Crystal & Case & Method & Remark & Result \\
\hline
cyclo[CH(SiCl2)CHCHCHCH]* → cyclo[CH(SiCl)CHCHCHCH]* + Cl* on Si-terminated C54-TiSi2(111) & - & RPBE//rev-vdW-DF2 & - & activation energy from the adsorbed reactant 0.07 eV \\
reaction Mo(PhEt)2* → Mo(cyclo[C(CHCH3)CHCHCHCHCH])(PhEt)* + H* on Mo(110) precovered with 9.1 H per nm² & 1.75 nm² cell, PhEt: ethylbenzene & optB88-vdW//rev-vdW-DF2 & the same calculation in rev-vdW-DF2 missed its lab check on clean surfaces' barriers & activation energy from the adsorbed reactant 0.37 eV; transition-state destabilisation relative to the clean surface, both energies referenced to the gas (positive = less stable) 0.21 eV \\
loss of one Cl atom from adsorbed SiBr3Cl to the surface, forming SiBr3* and Cl*, on Si-terminated MoSi2(112) in the tetragonal phase & - & RPBE//rev-vdW-DF2 & the reactant is unbound in this method, so this means little & activation energy from the adsorbed reactant 0.71 eV \\
CH3CH(a) → CH3C(a) + H(a) on the Ir(111) facet & - & optB88-vdW//rev-vdW-DF2 & the same calculation in rev-vdW-DF2 missed its lab check; the saddle is mainly another motion than the bond's breaking & activation energy from the adsorbed reactant 0.03 eV \\
the reaction CH3C(O)2CHC(CH2)O* → CH3C(O)2CC(CH2)O* + H* on Rh(211) & - & optB88-vdW//rev-vdW-DF2 & the same calculation in rev-vdW-DF2 missed its lab check & activation energy from the adsorbed reactant 0.82 eV \\
reaction Ru(C2H4)Cp(CO)2* → RuCp(CO)2* + C2H4* on Ru(0001) & - & r2SCAN+rVV10//rev-vdW-DF2 & the same calculation in rev-vdW-DF2 missed its lab check; the barrier may be far too high, as the path may not begin at the reactant's lowest pose & activation energy from the adsorbed reactant 1.14 eV \\
surface dissociation step CH3CCHCCH2* + * → CH2CCHCCH2* + H* on Al/Rh-terminated RhAl(110) & - & rev-vdW-DF2 & this method missed its lab check & activation energy from the adsorbed reactant 0.40 eV \\
surface reaction CH3N(CH)CHCHN(CH2)CH2* → CH3N(C)CHCHN(CH2)CH2* + H* on the Ni-terminated δ-Ni2Si(100) surface (axes b < a < c) & - & optB88-vdW//rev-vdW-DF2 & the same calculation in rev-vdW-DF2 missed its lab check & activation energy from the adsorbed reactant 0.97 eV \\
PF3* ⟶ PF2* + F* at the Si-terminated (011) facet of PtSi (lattice constants b < a < c) & - & optB88-vdW//rev-vdW-DF2 & the same calculation in rev-vdW-DF2 missed its lab check & activation energy from the adsorbed reactant 0.70 eV; apparent activation barrier, referenced to the gas-phase reactant 0.24 eV \\
cleavage of hydrogen from surface-bound N(CH3)2, with CH3NCH2 and H both staying adsorbed, on RuAl(100) terminated by aluminum & - & r2SCAN+rVV10//rev-vdW-DF2 & the same calculation in rev-vdW-DF2 missed its lab check & activation energy from the adsorbed reactant 1.28 eV \\
the reaction SiH3N(CH3)2* → SiH2N(CH3)2* + H* on Ni/Si-terminated NiSi(111) & - & optB88-vdW//rev-vdW-DF2 & the same calculation in rev-vdW-DF2 missed its lab check; the saddle has no imaginary mode on a rigid slab; it probably has a faster way to split; the saddle is mainly another motion than the bond's breaking & activation energy from the adsorbed reactant 0.13 eV; apparent activation barrier, referenced to the gas-phase reactant -1.11 eV \\
reaction cyclo[CH2CH2CH2CH2CH2]* → cyclo[CH2CH2CH2CH2CH]* + H* on Al-terminated γ-TiAl(110) & - & r2SCAN+rVV10//rev-vdW-DF2 & the same calculation in rev-vdW-DF2 missed its lab check; the slab's lower magnetic state isn't used & activation energy from the adsorbed reactant 1.45 eV; apparent activation barrier, referenced to the gas-phase reactant 1.10 eV \\